[LDA] MgPd2Zn (space group P4/mmm): volume = 14.2 Å³ per atom
[LDA] CsLiZrF6 (space group P312): volume = 17.2 Å³ per atom
[OFR2] Zr2AlC (space group R3m): volume = 17.1 Å³ per atom
[r2SCAN] Ga2GeSe (space group I-42d), under 2 GPa: volume = 23.0 Å³ per atom
[PBEsol] In3NAs2 (space group P3m1): volume = 23.5 Å³ per atom
[MEAM (force field)] Fe4Al3 (space group I4/mmm), +4.5% axial strain in the [001] direction: volume = 12.7 Å³ per atom
[r2SCAN] ordered Cd0.25Hg0.75Te (space group Amm2): volume = 35.5 Å³ per atom
[r2SCAN+SOC] SrInN (space group P4/nmm): volume = 20.8 Å³ per atom